When the reaction Cl* + H* → HCl(g) (recombinative desorption) at the two atoms of one dimer (Si-Cl and Si-H) on otherwise adsorbate-free Si(001)-2×1 at −3.0% in-plane strain (surface cell area 2.22 nm²) is calculated with HSE06-D3(BJ)//r2SCAN+rVV10 (remark: r2SCAN+rVV10 missed its lab check on barriers; no saddle was found), the activation barrier is 2.79 eV.

We ran rev-vdW-DF2//r2SCAN+rVV10 on the reaction SiH3Me → SiH2Me* + H* (SiH3Me = methylsilane) on dimerized (100) face of Si0.5Ge0.5 (2×1 reconstruction, every dimer atom singly Cl-terminated) (1.22 nm² surface unit cell) (remark: r2SCAN+rVV10 missed its lab check on barriers; one random arrangement of the alloy) and found that its activation barrier (from the adsorbed state) is 1.64 eV and its transition-state energy (relative to the separated reactants) is 1.46 eV.

When the ligand transfer F* + AlCl(CH3)2 → CH3* + AlFCl(CH3), which hands CH3 to a top Si atom (originally bonded to 3 O and 1 F) on a-SiO2 surface, F surface density 4.1 nm⁻² (surface unit cell of 1.45 nm²) is calculated with rev-vdW-DF2//r2SCAN+rVV10 (remark: r2SCAN+rVV10 missed its lab check on barriers; a higher saddle may lie on the way; one patch of a glass that a learned potential made), the activation barrier (from the adsorbed state) is 1.23 eV, the transition-state energy (relative to the separated reactants) is 0.58 eV, the reverse barrier (from the adsorbed products) is 1.74 eV and the overall barrier (largest rise from any state to a later one, desorption included) is 1.23 eV.

When the reaction benzotriazole → C6H4N3* + H* (by N-H scission) on amorphous Al2O3 film surface with an areal OH density of 7.2/nm² (1.11 nm² surface unit cell) is calculated with ωB97M-V//r2SCAN+rVV10 (remark: r2SCAN+rVV10 missed its lab check on barriers; a higher saddle may lie on the way; includes a surface proton's move; one patch of a glass that a learned potential made; other bonds change too; the slab has a lower form), the activation barrier (from the adsorbed state) is 0.57 eV.

When the etch step (*N)2(*NH)SiF + HCl(g) + NH3(g) → (*N)2SiClF···*NH2 + NH3(g) (HCl adding across the Si-N back bond (to *NH), with NH3 as the proton's relay) on (0001) face of beta-Si3N4 carrying 6.0 NH2 and 6.0 NH groups per square nanometer (1.50 nm² supercell) is calculated with HSE06-D3(BJ)//r2SCAN+rVV10 with a CCSD(T) cluster correction (remark: r2SCAN+rVV10 missed its lab check on barriers; a higher saddle may lie on the way; the saddle covers only a later part of the step), the activation barrier (from the start of the path) is 2.63 eV and the transition-state energy (relative to the separated reactants) is 1.53 eV.